InGa2AlO6 in Cm by SevenNet-l3i5 (machine-learned potential) (remark: without LO-TO splitting) -> highest zone-center phonon 700 cm-1
Be2Cd2SeTe3 in #5 by r2SCAN (remark: without LO-TO splitting) -> highest zone-center phonon 463 cm-1
SnPtS4 in C2/m by PET-OMat-S+D3(BJ) (machine-learned potential) (remark: without LO-TO splitting) -> highest zone-center phonon 350 cm-1
TiSi in Cmmm, +0.8% uniaxial strain along [001] by PET-MAD-S 1.6 (machine-learned potential) (remark: without LO-TO splitting) -> highest zone-center phonon 357 cm-1
TmFe2In in Fm-3m by PET-OMat-S (machine-learned potential) (remark: without LO-TO splitting) -> highest zone-center phonon 187 cm-1
1T-hafnium diselenide in #164, -4.5% equibiaxial strain in (0001) by MACE-MPA-0+D3(BJ) (machine-learned potential) (remark: without LO-TO splitting) -> highest zone-center phonon 232 cm-1
SrNiSnH in P4/nmm by PET-OMat-S (machine-learned potential) (remark: without LO-TO splitting) -> highest zone-center phonon 807 cm-1
Al2ScN3 in #156 by r2SCAN (remark: without LO-TO splitting) -> highest zone-center phonon 832 cm-1